DFT results

compound  case  method  electron effective mass m* [m_e]
α-Sr₃P₂O₈  +2% uniaxial strain along [11-20]  DFT (r2SCAN)  0.45